Task: estimate the optB88-vdW//rev-vdW-DF2 result for the reaction Ru(CH2CHCH2)2(cod)* → Ru(CH2CHCH2)(CH2CCH2)(cod)* + H* on Ru(0001) precovered with 7.5 NH per nm² (1.59 nm² cell, cod: 1,5-cyclooctadiene) (remark: the same calculation in rev-vdW-DF2 missed its lab check on clean surfaces' barriers; the layer has a lower arrangement that the search missed; it binds differently on the clean surface).
Answer: transition-state destabilization relative to the clean surface, both energies referenced to the gas (positive = less stable) 0.80 eV

Task: estimate the r2SCAN+rVV10//rev-vdW-DF2 result for the dissociation of adsorbed H₂O into adsorbed OH and H on CH₂CHCH₂-precovered Rh(111) (3.0 CH₂CHCH₂ per nm²) (cell cross-section 1.01 nm^2) (remark: the same calculation in rev-vdW-DF2 missed its lab check on clean surfaces' barriers; the slab's lower magnetic state isn't used; it binds differently on the clean surface).
Answer: transition-state destabilization relative to the clean surface, both energies referenced to the gas (positive = less stable) -0.07 eV

Task: estimate the RPBE//rev-vdW-DF2 result for the surface reaction HCOOH(ads) → HCOO(ads) + H(ads) on Mo(110) precovered with 2.3 ethylcyclopentadienyl groups per nm² (cell cross-section 1.75 nm^2) (remark: the clean surface's cell may differ in width).
Answer: transition-state destabilization relative to the clean surface, both energies referenced to the gas (positive = less stable) 0.08 eV